{"formula": "LuVO4 (lutetium vanadium oxide)", "case": "slab cut parallel to the (001) plane, ≈8-Å-thick layer with the outermost O substituted by Se, indices in the ordered crystal's lattice basis", "xc": "PBEsol", "net spin moment [μB per atom]": 0.16}
{"formula": "Zr5MnSb2 (zirconium manganese antimonide)", "sg": "I4/mcm", "case": "(1 0 1) slab, t_film = 12.2 Å", "xc": "r²SCAN", "net spin moment [μB per atom]": 0.16}
{"formula": "NaTl2CrCl6 (sodium thallium chromium chloride)", "sg": "P-3m1", "case": "(10-10) slab, t_film = 17.9 Å", "xc": "r²SCAN", "net spin moment [μB per atom]": 0.30}
{"formula": "PtNiO2 (platinum nickel oxide)", "sg": "R-3m", "case": "(11-20) slab, t_film = 4.3 Å", "xc": "HSE06", "remark": "not the ground state", "net spin moment [μB per atom]": 0.31}
{"formula": "NpI3 (neptunium iodide)", "sg": "P63/m", "xc": "HISS", "remark": "not the ground state", "net spin moment [μB per atom]": 1.00}
{"formula": "Pd2Au8Ag intermetallic", "case": "slab cut parallel to the (110) plane, ≈8-Å-thick layer with the outermost Au substituted by Ni, indices in the ordered crystal's lattice basis", "xc": "PBEsol", "net spin moment [μB per atom]": 0.04}
{"formula": "Cr5Ir intermetallic", "sg": "P4/mmm", "case": "(1 1 0) slab, t_film = 8.0 Å", "xc": "r²SCAN", "remark": "doubtful", "net spin moment [μB per atom]": 0.49}
{"formula": "CoPt5 intermetallic", "sg": "Cmmm", "case": "(0 1 0) slab, t_film = 11.6 Å", "xc": "r²SCAN", "net spin moment [μB per atom]": 0.54}
{"formula": "SrNiF4 (strontium nickel fluoride)", "case": "slab cut parallel to the (010) plane, ≈7-Å-thick layer with the outermost F substituted by Br, indices in the ordered crystal's lattice basis", "xc": "HSE12s", "net spin moment [μB per atom]": 0.33}
{"formula": "CoPt intermetallic", "case": "slab cut parallel to the (10-10) plane, roughly 9 angstroms thick", "xc": "HSE06", "net spin moment [μB per atom]": 1.22}
{"formula": "CoCu2Sr2O2Se2", "sg": "I4/mmm", "case": "(1 0 0) slab, t_film = 3.9 Å", "xc": "HSE06", "net spin moment [μB per atom]": 0.31}
{"formula": "NaRuPb2O6", "sg": "P21/c", "case": "(001) surface, 12.1 Å film", "xc": "PBEsol", "net spin moment [μB per atom]": 0.10}
{"formula": "La2RuCo3 intermetallic", "sg": "P63/mmc", "case": "(10-10) slab, t_film = 8.9 Å", "xc": "r²SCAN", "net spin moment [μB per atom]": 0.83}
{"formula": "Heusler AlCo2Nb", "case": "(1 1 0) slab, t_film = 4.2 Å", "xc": "r²SCAN", "net spin moment [μB per atom]": 0.15}
{"formula": "Pt5Ni intermetallic", "sg": "P-62m", "xc": "PBEsol", "net spin moment [μB per atom]": 0.34}
{"formula": "Fe3Co2Ni3", "sg": "P4mm", "case": "(110) surface, 5.2 Å film", "xc": "PBEsol", "net spin moment [μB per atom]": 1.74}
{"formula": "VSn2Se6 (vanadium tin selenide)", "sg": "C2/m", "case": "free-standing 2D crystal, thickness 1 layer", "xc": "HSE06+D3(BJ)", "net spin moment [μB per atom]": 0.11}
{"formula": "LuSc5IrO12 (lutetium scandium iridium oxide)", "sg": "P1", "xc": "HSE06", "net spin moment [μB per atom]": 0.16}
{"formula": "V2MoO6 (vanadium molybdenum oxide)", "sg": "P42/mnm", "case": "(0 0 1) slab, t_film = 12.3 Å", "xc": "r²SCAN", "net spin moment [μB per atom]": 0.44}
{"formula": "Li3CeBi2 intermetallic", "sg": "C2/m", "xc": "GAM", "net spin moment [μB per atom]": 0.18}
{"formula": "FrVTe2 (francium vanadium telluride)", "sg": "C2/c", "case": "(0 0 1) slab, t_film = 11.3 Å", "xc": "r2SCAN+D3(BJ)-ATM", "net spin moment [μB per atom]": 0.50}
{"formula": "AlB2-type CrB2", "sg": "P6/mmm", "case": "(11-20) slab, t_film = 4.4 Å", "xc": "r2SCAN+rVV10", "net spin moment [μB per atom]": 0.29}
{"formula": "CsK2Cr3Te6 (cesium potassium chromium telluride)", "sg": "C2/m", "xc": "r²SCAN", "net spin moment [μB per atom]": 0.75}
{"formula": "Ti5MoMn6 intermetallic", "sg": "Immm", "case": "(0 0 1) slab, t_film = 6.2 Å", "xc": "PBEsol", "net spin moment [μB per atom]": 0.55}